DFT (PBEsol) predicts that ordered Sn$_{0.125}$Si$_{0.875}$ in R3 (-3% biaxial strain in the (11-20) plane) has a strain energy E$_s$ of 21.11 meV/atom and a half-trace of the in-plane stress tensor (compression negative) of -5.870 GPa.
DFT (PBE) gives ScIn$_3$O$_6$ in R3 (-3% biaxial strain in the (0001) plane) (remark: doubtful) a strain energy E$_s$ of 23.07 meV/atom.
CHGNet 0.3.0 (machine-learned potential) predicts that B20 nickel monosilicide (-1.2% biaxial strain in the (001) plane) has a strain energy E$_s$ of 0.917 meV/atom and a half-trace of the in-plane stress tensor (compression negative) of -0.523 GPa.
DFT-LDA gives ordered Sn$_{0.25}$Si$_{0.25}$Ge$_{0.5}$ in Cm (+1% uniaxial strain along [100]) a strain energy E$_s$ of 0.844 meV/atom and a longitudinal stress in uniaxial tension (+) or compression (−) of 1.188 GPa.
MACE-MPA-0+D3(BJ) (machine-learned potential) predicts that half-Heusler BiNiLu (-0.5% biaxial strain in the (001) plane) has a strain energy E$_s$ of 0.662 meV/atom and a half-trace of the in-plane stress tensor (compression negative) of -1.038 GPa.
PET-OMAD-S+D3(BJ) (machine-learned potential) gives SnTiSr$_2$O$_6$ in P4/mmm (+3.38% shear strain between [001] and [100]) a strain energy E$_s$ of 4.232 meV/atom and a shearing stress (τ) of 3.255 GPa.
r2SCAN meta-GGA gives gamma-trigermanium tetranitride in Fd$\bar{3}$m (+1.5% biaxial strain in the (001) plane) a strain energy E$_s$ of 5.742 meV/atom and a half-trace of the in-plane stress tensor (compression negative) of 6.044 GPa.
DFT-LDA gives zinc monoxide in F$\bar{4}$3m (-4.5% biaxial strain in the (110) plane, other dimensions held) a strain energy E$_s$ of 57.30 meV/atom and a half-trace of the in-plane stress tensor (compression negative) of -19.40 GPa.
rev-vdW-DF2 predicts that PbSiCSn in Pmm2 (+2% uniaxial strain along [010]) (remark: doubtful) has a strain energy E$_s$ of 2.214 meV/atom.
DFT (PBEsol) gives Pb7SSe3Te3 in Cm (+4.5% shear strain between [100] and [010]) (remark: doubtful: the cell's symmetry or starting geometry may have kept it from a lower structure) a strain energy E$_s$ of 2.866 meV/atom and a shearing stress (τ) of 0.678 GPa.
GFN1-xTB (tight binding) gives SiGe in R-3m (+0.5% biaxial strain in the (0001) plane) a strain energy E$_s$ of 0.507 meV/atom and a half-trace of the in-plane stress tensor (compression negative) of 0.734 GPa.
MACE-MPA-0 (machine-learned potential) gives Zn₂HfSnO₆ in #14 (+3% biaxial strain in the (010) plane, other dimensions held) a strain energy E$_s$ of 24.39 meV/atom and a half-trace of the in-plane stress tensor (compression negative) of 10.62 GPa.
GFN1-xTB (tight binding) gives ordered Sn$_{0.75}$Si$_{0.25}$ in P3m1 (-2.25% uniaxial strain along [0001], other dimensions held) a strain energy E$_s$ of 4.521 meV/atom and a longitudinal stress in uniaxial tension (+) or compression (−) of -1.994 GPa.
DFT-LDA gives NbTaO$_5$ in Pmn2$_1$ (-3% biaxial strain in the (001) plane) (remark: doubtful) a strain energy E$_s$ of 29.35 meV/atom.
DFT (PBE) gives SnGe$_2$ in P$\bar{6}$m2 (+1% biaxial strain in the (0001) plane) a strain energy E$_s$ of 1.811 meV/atom and a half-trace of the in-plane stress tensor (compression negative) of 1.040 GPa.
SevenNet-l3i5 (machine-learned potential) gives tetragonal zirconium(IV) oxide (-1% biaxial strain in the (001) plane) a strain energy E$_s$ of 3.826 meV/atom and a half-trace of the in-plane stress tensor (compression negative) of -5.234 GPa.
revPBE+D3(BJ) predicts that ordered AgCl$_{0.5}$Br$_{0.5}$ in R$\bar{3}$m (-3% biaxial strain in the (0001) plane) has a strain energy E$_s$ of 3.021 meV/atom and a half-trace of the in-plane stress tensor (compression negative) of -0.744 GPa.
SevenNet-l3i5 (machine-learned potential) predicts that a nanosheet of VSeTe (+3% uniaxial strain in its plane, at right angles to a shortest lattice vector) has a strain energy E$_s$ of 4.681 meV/atom and a 2D uniaxial stress σ (positive in tension) of 1.453 N/m.
GFN1-xTB (tight binding) gives titanium(IV) oxide(B) in C2/m (+3.6% uniaxial strain along [001], other dimensions held) a strain energy E$_s$ of 9.573 meV/atom and a longitudinal stress in uniaxial tension (+) or compression (−) of 7.540 GPa.
PET-MAD-S 1.6 (machine-learned potential) predicts that ordered Sn$_{0.4}$Ge$_{0.2}$Si$_{0.4}$ in R3m (+1% biaxial strain in the (0001) plane) has a strain energy E$_s$ of 1.899 meV/atom and a half-trace of the in-plane stress tensor (compression negative) of 1.153 GPa.
PET-OMAD-S+D3(BJ) (machine-learned potential) predicts that rhombohedral BiAlO3 in R3c (-0.75% biaxial strain in the (0001) plane) has a strain energy E$_s$ of 1.679 meV/atom and a half-trace of the in-plane stress tensor (compression negative) of -3.303 GPa.
PET-OMat-S (machine-learned potential) gives AlCoCu$_2$ in P$\bar{3}$m1 (-0.75% uniaxial strain along [0001]) a strain energy E$_s$ of 0.440 meV/atom and a longitudinal stress in uniaxial tension (+) or compression (−) of -1.551 GPa.
DFT-LDA predicts that ordered Sn$_{0.25}$Si$_{0.75}$ in P3m1 (-0.8% uniaxial strain along [11-20]) has a strain energy E$_s$ of 0.495 meV/atom and a longitudinal stress in uniaxial tension (+) or compression (−) of -0.947 GPa.
vdW-DF-cx gives boron monophosphide in P6$_3$/mmc (+1% uniaxial strain along [1-100]) a strain energy E$_s$ of 1.837 meV/atom and a longitudinal stress in uniaxial tension (+) or compression (−) of 3.722 GPa.